Computed values

rev-vdW-DF2 predicts that Ge2Ga2Te5 (P-3m1) (+1% (0001) biaxial strain) has an average of the two in-plane principal stresses (tension taken as positive) of 0.690 GPa.